rhombohedral ZnMgSeTe (space group R3m), point defect Br_{Se}, 1/16 substitution by r²SCAN (remark: doubtful) -> substitution energy E_sub 1.66 eV
trigonal ZrHfS3Te (space group P-3m1), point defect Br_{S} (site 3 of 3), 1/18 substitution by MACE-MPA-0 (machine-learned potential) (remark: doubtful: it includes the strain energy of another functional's geometry) -> substitution energy E_sub 0.16 eV
tetragonal yttrium bismuth oxide (Y2BiO2) (space group I4/mmm), point defect In_{Y}, 1/10 substitution by WC (remark: doubtful: it includes the strain energy of another functional's geometry) -> substitution energy E_sub 5.12 eV
alpha-titanium aluminium carbide 312, point defect Pb_{Ti} (6-fold site), 1/24 substitution by PET-OMat-S (machine-learned potential) -> substitution energy E_sub 8.64 eV
Sc2InAlC (space group P4/mmm), Sn substituting for In, 1 in 6 by PBEsol -> substitution energy E_sub -0.42 eV
2H-NbS2 (space group P63/mmc), Ge substituting for S, 1 in 16 by BEEF-vdW (remark: doubtful: it includes the strain energy of another functional's geometry) -> substitution energy E_sub 1.96 eV
tetragonal hafnium nickel silicide (HfNi2Si2) (space group I4/mmm), point defect Sb_{Hf}, 1/5 substitution by r²SCAN -> substitution energy E_sub 4.78 eV
MgLaSn (space group P63/mmc), Al substituting for Sn, 1 in 12 by PET-OMAD-S (machine-learned potential) (remark: doubtful: it relaxed to a cell whose proportions differ from the given one's by over 8%) -> substitution energy E_sub 1.13 eV
Cs2TaBr2I4 (space group C2/m), Ba substituting for Cs, 1 in 8 by PBEsol -> substitution energy E_sub -0.71 eV
Pt12PdIn3 (space group P4/mmm), Ge substituting for In (site 1 of 2), 1 in 6 by PBEsol -> substitution energy E_sub 0.45 eV
Al6PAs4Sb (space group Pm), Ge substituting for Sb, 1 in 4 by AM05 (remark: doubtful: it includes the strain energy of another functional's geometry) -> substitution energy E_sub 0.71 eV
monoclinic Zn5CdSe3Te3 (space group Cm), point defect Li_{Zn} (site 3 of 5), 1/15 substitution by r²SCAN -> substitution energy E_sub -0.18 eV
trigonal zinc monosulfide (space group P3m1), point defect Hf_{Zn} (site 2 of 8), 1/24 substitution by PET-OMat-S+D3(BJ) (machine-learned potential) -> substitution energy E_sub 1.12 eV
Mg2AgInTe4 (space group I-42m), Si substituting for In, 1 in 4 by r²SCAN -> substitution energy E_sub 2.17 eV
Ta3Sn (space group Pm-3n), Cu substituting for Sn, 1 in 8 by r²SCAN -> substitution energy E_sub 1.50 eV
cubic rubidium niobium chloride (Rb2NbCl6) (space group Fm-3m), point defect Br_{Cl}, 1/24 substitution by SOGGA (remark: doubtful: it includes the strain energy of another functional's geometry) -> substitution energy E_sub 0.36 eV
tetragonal barium magnesium tin antimonide (Ba2Mg4Sn3Sb) (space group P-4m2), point defect Ge_{Sb}, 1/4 substitution by rev-vdW-DF2 (remark: doubtful: it includes the strain energy of another functional's geometry) -> substitution energy E_sub 0.29 eV
tetragonal scandium manganese rhodium boride (Sc2MnRh5B2) (space group P4/mbm), point defect Co_{Mn}, 1/4 substitution by r2SCAN+rVV10 (remark: not the ground state) -> substitution energy E_sub 0.92 eV
monoclinic gallium aluminum phosphide (GaAl2P3) (space group Pm), point defect Se_{P} (site 4 of 6), 1/12 substitution by MACE-MPA-0 (machine-learned potential) -> substitution energy E_sub 0.06 eV
orthorhombic ScIrGa intermetallic (space group Pnma), point defect Pb_{Ga}, 1/8 substitution by LDA (remark: doubtful: it includes the strain energy of another functional's geometry) -> substitution energy E_sub 1.50 eV
Au3NbTe4 (space group P-43m), Se substituting for Te, 1 in 16 by PET-OMAD-S (machine-learned potential) -> substitution energy E_sub -0.27 eV
trigonal Zn3MgS2Se2 (space group P3m1), point defect Ag_{Zn} (site 4 of 6), 1/18 substitution by AM05 (remark: doubtful: it includes the strain energy of another functional's geometry) -> substitution energy E_sub 2.03 eV
monoclinic tantalum titanium oxide (TaTi5O12) (space group C2/m), point defect S_{O} (site 2 of 5), 1/24 substitution by r²SCAN -> substitution energy E_sub 4.71 eV
SrCu2Si2 (space group I4/mmm), Li substituting for Cu, 1 in 10 by PBEsol -> substitution energy E_sub 0.14 eV
trigonal ZnCd7Se5Te3 (space group P3m1), point defect P_{Se} (site 3 of 5), 1/15 substitution by PET-OMat-S (machine-learned potential) -> substitution energy E_sub 1.55 eV
rock-salt zinc monoxide (space group Fm-3m), point defect Ag_{Zn}, 1/16 substitution by r²SCAN -> substitution energy E_sub 3.71 eV
tetragonal LaFeIn5 intermetallic (space group P4/mmm), point defect Mg_{In} (12-fold site), 1/20 substitution by PBEsol (remark: not the ground state) -> substitution energy E_sub 0.27 eV
tetragonal lead diselenide (space group I4/mcm), point defect Na_{Pb}, 1/8 substitution by r²SCAN -> substitution energy E_sub -0.88 eV
tetragonal hafnium germanide (Hf2Ge) (space group I4/mcm), point defect W_{Ge}, 1/8 substitution by r²SCAN -> substitution energy E_sub 3.69 eV
tetragonal yttrium indium vanadium oxide (YInV2O8) (space group I-4m2), point defect Mo_{V} (site 2 of 2), 1/8 substitution by r²SCAN -> substitution energy E_sub 2.65 eV
monoclinic ZrAg2RbCsTe4 (space group P2), point defect Bi_{Te} (site 1 of 2), 1/16 substitution by PET-OMat-S (machine-learned potential) -> substitution energy E_sub 1.95 eV
In2Ga3Sb5 (space group F222), Se substituting for Sb (next to 4 In and 2 Sb), 1 in 15 by N12 (remark: doubtful: it includes the strain energy of another functional's geometry) -> substitution energy E_sub -0.41 eV